At the SevenNet-l3i5 (machine-learned potential) level, ordered ZrTe0.75Se0.25 (space group I4mm) shows a Hill-averaged shear modulus GH of 19.60 GPa, a VRH-averaged elastic modulus E of 49.21 GPa, a frequency of the highest optical mode at Γ in the computed cell of 185.2 cm-1, an E_mix (ref. ZrSe and ZrTe, both P4/nmm) of -3.767 meV atom⁻¹, a Poisson's ratio (Voigt–Reuss–Hill average) of 0.255 and a longitudinal sound velocity vl (polycrystalline) of 3.028 km/s. According to PBEsol, AsSeTa (space group Pbcm) has a volume of 19 Å3/atom. According to WC, intermetallic HfAgCu (space group I4mm) has a D(E) averaged from about 0.2 eV below to about 0.2 eV above EF of 0.580 states/eV per atom and a mean Fermi velocity ⟨vF⟩ of 2.760 10⁵ m/s. At the r2SCAN+rVV10 level, ZnNiH3 (space group Pm-3m) shows a volume of 7 Å3/atom. At the LDA level, InAl3P3Sb (space group P3m1) shows an E_f of -0.3 eV atom⁻¹. According to r2SCAN, the rubidium magnesium cadmium arsenide Rb2MgCdAs2 (space group P-4m2) (on the lattice of K2MgCdAs2) has an average nearest-neighbour interatomic distance of 2.981 Å and an average nearest-neighbor distance at the 13-coordinate Rb site of 3.655 Å. According to PBEsol, intermetallic HfRhCo4 (space group F-43m) has a D(E) averaged from about 0.2 eV below to about 0.2 eV above EF of 1.285 states/eV per atom, a spin polarization ratio near the Fermi energy of -68.28 %, a Hill-averaged shear modulus GH of 92.11 GPa, a VRH-averaged elastic modulus E of 243.3 GPa, a C11 of 340.4 GPa and a C12 of 169.0 GPa. At the PBEsol level, intermetallic TaVMoRu (space group F-43m) shows a min. optical phonon freq. at Γ (imag. as negative) of 182.9 cm-1, an EPC constant λ of 0.253 and a mean free path le of conduction electrons at 300 K of 14.23 nm. At the LDA level, the yttrium nickel silicide YNi4Si (space group Cmmm) shows a D(E) averaged from about 0.2 eV below to about 0.2 eV above EF of 0.584 states/eV per atom. At the PBEsol level, In2AuSn2 (space group P3m1) (remark: without LO-TO splitting) shows a highest-frequency Γ mode without LO–TO splitting of 136 cm-1. At the SG4 level, Cd2Ge2AsP3 (space group C2) shows a volume of 23 Å3/atom. At the HSE06 level, the sodium scandium indium chloride NaScIn2Cl6 (space group R3) shows a bulk modulus B0 of 16 GPa. At the PBEsol level, intermetallic Ru2Ir (space group P-6m2) shows a theoretical band-gap energy of 0.0 eV. At the vdW-DF-cx level, intermetallic CaAg2Ga (space group R-3m) (remark: doubtful: it relaxed to a cell whose proportions differ from the given one's by over 8%) shows a D(E) averaged from about 0.2 eV below to about 0.2 eV above EF of 0.375 states/eV per atom, a mean Fermi velocity ⟨vF⟩ of 8.260 10⁵ m/s, a Hill-averaged shear modulus GH of 16.75 GPa, a VRH-averaged elastic modulus E of 42.63 GPa, a C11 of 122.5 GPa and a C12 of 50.76 GPa. At the HSEsol level, CaNa2Se4Si (space group I-42m) shows a theoretical band-gap energy of 2.9 eV. According to PBEsol, AsCo2S2Sb (space group P21) has an electron effective mass m* of 1.89 m0. At the LDA level, 2H-ScCuO2 (space group P63/mmc) (-2% uniaxial strain along [1-100]) shows an E_strained − E_unstrained of 2.921 meV atom⁻¹ and a uniaxial stress (tension positive) of -3.818 GPa. At the HSE06 level, Cd2HgMg2SeTe4 (space group Cm) shows a theoretical band-gap energy of 1.6 eV. According to HSE06, ordered Sn0.5Ge0.5 (space group C2/m) (at 4 GPa) has a volume of 27 Å3/atom. At the B3PW91 level, As3Ga6P2Sb (space group P-4m2) (+2% biaxial strain in the (001) plane) shows a theoretical minimum direct band gap of 1.450 eV. At the PBEsol+D3(BJ)+U level, the magnesium cadmium zinc telluride Mg2CdZnTe4 (space group I-42m) shows a reciprocal of the direction-averaged inverse hole effective mass of 0.288 m0. At the r2SCAN level, zircon-type LuVO4 (space group I41/amd) shows a min. optical phonon freq. at Γ (imag. as negative) of 96.99 cm-1. At the PET-OMAD-S (machine-learned potential) level, Cu2GaInSe2Te2 (space group C2) (-1.5% biaxial strain in the (001) plane) shows a volume of 25 Å3/atom. According to optPBE-vdW, CaPtMnSi2 (space group I-4m2) has a volume of 17 Å3/atom. According to PBEsol, Cd4MgSe2Te3 (space group R3m) has a theoretical minimum direct band gap of 0.343 eV. According to r2SCAN+rVV10, NbMoSe2Te2 (space group P3m1) has a spin polarization ratio near the Fermi energy of -49.24 % and a maximum spin magnetic moment on a single atom of 0.552 μ_B. According to r2SCAN, ordered Mg0.25Cd0.75O (space group P-43m) (+1.5% uniaxial strain along [110]) has a theoretical band-gap energy of 0.8 eV. At the r2SCAN level, Pt8NiPd (space group P4/m) (-0.8% biaxial strain in the (001) plane) shows a volume of 15 Å3/atom. At the r2SCAN level, RePd2 (space group Cmcm) (remark: without LO-TO splitting) shows a highest-frequency Γ mode without LO–TO splitting of 243 cm-1. At the r2SCAN level, ordered Ge0.4Si0.6 (space group R-3m) shows a min. optical phonon freq. at Γ (imag. as negative) of 63.23 cm-1, an orientation-averaged phonon thermal conductivity at 300 K of 75.34 W/mK, a basal-plane (⊥ c) lattice thermal conductivity at T = 300 K of 84.66 W/mK and a mean phonon thermal conductivity κph at 300 K, excluding phonon-isotope scattering of 90.14 W/mK. According to r2SCAN+D3(BJ)-ATM, the potassium silver hafnium selenide KAg3HfSe4 (space group P-43m) has a reciprocal of the direction-averaged inverse hole effective mass of 0.696 m0. At the PBEsol+DMFT level, S2Se2SnTi (space group Imm2) shows a largest persistent d-electron local moment in the paramagnet of 0.000 μ_B and a max. instantaneous d moment of 1.430 μ_B.